First-principles data

Calculations on PbGaBrCl4 (space group C2/m) with r2SCAN+rVV10 yield a hole density-of-states effective mass of 3.5 mₑ, a valence-band effective DOS at 300 K of 1.6e+20 cm⁻³ and a valence-band separation E<sub>v1</sub> − E<sub>v2</sub> of 0.14 eV.
Calculations on InAlCl<sub>6</sub> (space group C2, no. 5) with r2SCAN+rVV10 yield a hole density-of-states effective mass of 4.2 mₑ, a valence-band effective DOS at 300 K of 2.2e+20 cm⁻³ and a valence-band separation E<sub>v1</sub> − E<sub>v2</sub> of 0.04 eV.
Calculations on TiSe<sub>3</sub> (space group P2<sub>1</sub>/m, no. 11) with r2SCAN+rVV10 yield a hole density-of-states effective mass of 1.5 mₑ, a valence-band effective DOS at 300 K of 4.7e+19 cm⁻³ and a valence-band separation E<sub>v1</sub> − E<sub>v2</sub> of 0.00 eV.
Calculations on Mg<sub>2</sub>CdCl<sub>6</sub> (space group C2/m, no. 12) with r2SCAN+rVV10 yield a hole density-of-states effective mass of 4.5 mₑ, a valence-band effective DOS at 300 K of 2.4e+20 cm⁻³ and a valence-band separation E<sub>v1</sub> − E<sub>v2</sub> of 0.03 eV.
Calculations on HfTiS<sub>6</sub> (space group Pm, no. 6) with r2SCAN+rVV10 yield a hole density-of-states effective mass of 1.8 mₑ, a valence-band effective DOS at 300 K of 6e+19 cm⁻³ and a valence-band separation E<sub>v1</sub> − E<sub>v2</sub> of 0.02 eV.
With r2SCAN+rVV10, we obtain for In<sub>2</sub>Se<sub>2</sub>S (space group C2/m, no. 12) a hole density-of-states effective mass of 3.4 mₑ, a valence-band effective DOS at 300 K of 1.6e+20 cm⁻³ and a valence-band separation E<sub>v1</sub> − E<sub>v2</sub> of 0.09 eV.
With r2SCAN+rVV10, we obtain for V<sub>2</sub>Se<sub>3</sub> (space group C2/m, no. 12) a hole density-of-states effective mass of 3.9 mₑ, a valence-band effective DOS at 300 K of 1.9e+20 cm⁻³ and a spacing between the uppermost valence band and the next one of like spin of 0.02 eV.
Calculations on RbF·2H<sub>2</sub>O (space group Pmc2<sub>1</sub>, no. 26) with r2SCAN+rVV10 yield a hole density-of-states effective mass of 6.5 mₑ, a valence-band effective DOS at 300 K of 4.2e+20 cm⁻³ and a valence-band separation E<sub>v1</sub> − E<sub>v2</sub> of 0.09 eV.
With r2SCAN+rVV10, we obtain for Tl2CN2 (space group P-1) a hole density-of-states effective mass of 1.6 mₑ, a valence-band effective DOS at 300 K of 4.9e+19 cm⁻³ and a valence-band separation E<sub>v1</sub> − E<sub>v2</sub> of 0.15 eV.
With r2SCAN+rVV10, we obtain for GeIr<sub>2</sub>Se<sub>5</sub> (space group P2/m, no. 10) a hole density-of-states effective mass of 3.3 mₑ, a valence-band effective DOS at 300 K of 1.5e+20 cm⁻³ and a valence-band separation E<sub>v1</sub> − E<sub>v2</sub> of 0.12 eV.
Calculations on TiCl<sub>2</sub> (space group Pc, no. 7) with r2SCAN+U+rVV10 yield a hole density-of-states effective mass of 7.6 mₑ, a valence-band effective DOS at 300 K of 5.3e+20 cm⁻³ and a spacing between the uppermost valence band and the next one of like spin of 0.05 eV.
Calculations on Fe3Te2Se (space group Cmm2) with r2SCAN+rVV10 yield a hole density-of-states effective mass of 1.6 mₑ, a valence-band effective DOS at 300 K of 5.1e+19 cm⁻³ and a spacing between the uppermost valence band and the next one of like spin of 0.15 eV.
With r2SCAN+rVV10, we obtain for NaAg<sub>2</sub>ICl<sub>8</sub> (space group P2/m, no. 10) a hole density-of-states effective mass of 7.6 mₑ, a valence-band effective DOS at 300 K of 5.3e+20 cm⁻³ and a spacing between the uppermost valence band and the next one of like spin of 0.04 eV.
Calculations on PbInS<sub>2</sub>Br (space group P2<sub>1</sub>/m, no. 11) with r2SCAN+rVV10 yield a hole density-of-states effective mass of 2.9 mₑ, a valence-band effective DOS at 300 K of 1.2e+20 cm⁻³ and a valence-band separation E<sub>v1</sub> − E<sub>v2</sub> of 0.20 eV.
Calculations on ScPSe4 (space group P-1) with r2SCAN+rVV10 yield a hole density-of-states effective mass of 2.7 mₑ, a valence-band effective DOS at 300 K of 1.1e+20 cm⁻³ and a valence-band separation E<sub>v1</sub> − E<sub>v2</sub> of 0.11 eV.
With r2SCAN+U+rVV10, we obtain for FeOF (space group Pmmn) a hole density-of-states effective mass of 6.0 mₑ, a valence-band effective DOS at 300 K of 3.7e+20 cm⁻³ and a spacing between the uppermost valence band and the next one of like spin of 0.23 eV.